Computed values

Crystal	Symmetry	Case	Functional	Remark	Result	experimental value
SrVO₃(OH)	P1	-	r²SCAN	-	calculated band gap 4.02 eV	-
silver (100) with two NiO layers plus a top NiO layer under 2% tension	-	-	PBE+U	-	work function 3.62 eV; ordering energy 65.7 meV; film's stress 3.20 N/m; work of separation 0.511 J/m²	-
MgO: MgO with 1 B, 1 C and 1 H added, and 1 O removed, in charge state +2, structure c56a12	-	-	r²SCAN	-	energy from the start -2.21 eV	-
KZnP	P6̄m2	-	HSE06	-	calculated least direct gap 1.67 eV	-
NV⁻ center in diamond with three Si atoms at side sites under (+0.8, +0.8, 0)% strain and with isotopic abundances of 0.7% ¹³C and 10% ²⁹Si	-	-	r2SCAN hyperfine tensors	-	nuclear memories per centre 0.517	-
NH-bridged dimer Cl-Si(O)-NH-Si-Br (strain = +1%)	-	-	r2SCAN ΔSCF with a full core hole	-	Si 2p shift of the right atom 1.37 eV	-
Pb₂BiF₇	Cm	-	r²SCAN	-	volume 15.7 Å³ per atom	-
YAgS₂	Pnma	point defect P_S	r2SCAN+rVV10, against HSE06's band edges	-	defect's donor level, below the conduction-band bottom 2.81 eV; defect's acceptor level, above the valence-band top 0.83 eV; defect's deepest level, from the nearer band edge 0.83 eV	-
perovskite-type ScRh₃B	-	-	r²SCAN	-	formation energy -0.80 eV per atom	-
Sc₂Au₃(112) slab	I4/mmm	-	r²SCAN	-	surface energy 1.33 J/m²	-
Pd₂Pt₂In	C2/m	-	r²SCAN	-	magnetic moment 0.00 μB per atom	-
Zn₅O₂(PO₄)₂	P2₁/c	-	r²SCAN	-	volume 11.3 Å³ per atom	-
Ti₃Nb₂Ge₃	P3	-	r²SCAN	-	density 6.96 g/cm³; cohesive energy 5.46 eV/atom; states at Fermi level 0.80 per eV per atom	-
mercuric sulfate (HgSO₄)	Pmn2₁	-	r²SCAN	-	hole self-trapping energy 0.53 eV; depth of the self-trapped hole's level 2.10 eV	-
RbZnScF₆	F4̄3m	-	r²SCAN	-	magnetic moment 0.00 μB per atom	-
KPt3Si	Pm-3m	-	r2SCAN+rVV10	-	formation energy -0.02 eV per atom	-
GaAs, doped with 10^18.1 cm⁻³ Be, grown at 675 °C with anion share 0.5	-	-	VASP (PBEsol)	in holes, at the solubility limit	log10 of the doping limit per cm³ 20.57	-
Si(111) surface with 2/3 ML H and 1/3 ML SiH₃ at a strain of −1%	-	-	PBEsol	-	grafting energy -0.0355 eV per site	-
GaP:Be ([Be] = 10^17.25 cm⁻³, growth temperature 850 °C, anion share 0.2)	-	-	VASP (PBEsol)	-	log10 of the holes per cm³ 17.22; acceptor level 0.0392 eV; supersaturation -1.15 eV	-
Ca₃Cu₇Al₂	C2/m	nonmagnetic calculation	r²SCAN	-	density 5.15 g/cm³; cohesive energy 3.59 eV/atom; states at Fermi level 0.472 per eV per atom	-
BaSc₂Cu₃(001) slab	I4/mmm	-	r²SCAN	-	surface energy 0.24 J/m²	-
NbAs2	C2/m	(20-1) surface	r²SCAN	-	surface energy 1.10 J/m²	-
CuIn2Se3Br	Cm	-	r²SCAN	-	volume 28.0 Å³ per atom	-
Cs₂ZnO₂	I4/mmm	-	HSE06	-	calculated band gap 3.43 eV	-
SrPrAl4	F-43m	interstitial H	BEEF-vdW	4f moments left out	binding energy of one added H atom -0.21 eV; volume that one added H atom takes up 3.7 Å³; change of the cell's net moment with one H atom added 0.00 μB	-
TiC/HfO₂ (2.8 nm)/SiO₂ (0.4 nm) stack with 3 Ta in the cap plane, 3 vacancies in the oxygen plane and 4 vacancies in the contact plane	-	-	our DFT code (r2SCAN)	-	threshold voltage 0.351 V; log10 of the gate leakage -7.00 A/cm²; channel charge 5.64 10¹²/cm²; effective work function 4.55 eV	-
SiC: 4H-SiC with 1 O added, and 2 C and 1 Si removed, in charge state +2, structure 037074	-	-	our DFT code (PBEsol)	-	energy from the start -2.31 eV	-
Mg₂In(101̄1) slab	P6̄2m	-	r²SCAN	-	surface energy 0.61 J/m²	-
KBr	P42/mmc	-	r²SCAN	-	density 2.05 g/cm³; energy above competing phases 189 meV/atom; cohesive energy 2.89 eV/atom	KBr (Fm-3m): density = 2.76 g/cm³ (single crystal, 300 K), cohesive energy = 3.05 eV per atom
H₂N–Si–Si–OH surface dimer	-	-	r2SCAN ΔSCF with a full core hole	-	O 1s shift 0.04 eV; Si 2p shift of the left atom 0.46 eV	-
Cs₂GaF₅	I4mm	-	r²SCAN	-	formation energy -3.00 eV per atom	-
YGaSe₂	R3̄m	-	r²SCAN	-	magnetic moment 0.00 μB per atom	-